compound, system, method, remark, lower end of the Ru–Ru bond-length range [Å], longest Ru–Ru bond length [Å], Ru(surface)-I(adsorbate) bond distance [Å], Ru(surface)-Ti(adsorbate) bond distance [Å]
Ru(0001) surface with a 1/4 ML p(2×2) oxygen adlayer in hcp hollow sites, "surface Ru atom (bonded to 9 Ru, and to I and Ti of the adsorbate; 1.2 Å below the adsorbate-free surface's top heavy atom) beside reacted TiI4 (split into ITi (on O and Ru) and 3 × I (on Ru)), coverage 0.99 per nm²", r2SCAN+rVV10, other products may be lower, 2.59, 2.76, 2.68, 3.03